At the GFN1-xTB (tight binding) level, ordered WS1.25Se0.75 (Cm, no. 8) (ordered Cm structure with 25% unlike-atom pairs) shows a computed direct band gap of 1.816 eV.